crystal  system  theory  remark  result
Mo((CH<sub>3</sub>)<sub>3</sub>CN)(N(CH<sub>3</sub>)<sub>2</sub>)* → Mo(N(CH<sub>3</sub>)<sub>2</sub>)* + (CH<sub>3</sub>)<sub>3</sub>CN* on the Mo(110) surface  -  r2SCAN+rVV10//rev-vdW-DF2  this method puts whole depositions too far uphill  ΔE<sub>r</sub> (each adsorbed species calculated separately) -0.03 eV
the reaction CHC(CH)O* → CHCO* + CH* on Ru(10-15)  -  RPBE//rev-vdW-DF2  not checked against measurements  ΔE<sub>r</sub> (each adsorbed species calculated separately) -0.58 eV
amorphous SiO<sub>2</sub> surface with an OH density of 4.1 nm⁻²  reaction O-H* + Hf(MeCp)2Me2 → O-Hf(MeCp)2Me* + CH4 (Hf(MeCp)2Me2 = dimethylbis(methylcyclopentadienyl)hafnium) at a full inhibitor layer of acetic acid (bound by AcOH + OH* → C2H3O2* + H2O; 3.4 per nm²), less one molecule per cell,, cell footprint 1.45 nm²  ωB97M-V//r2SCAN+rVV10  not checked against measurements; one patch of a glass that a learned potential made; the separated products may be too high; the slab has a lower form  reaction energy between isolated reactants and isolated products -2.20 eV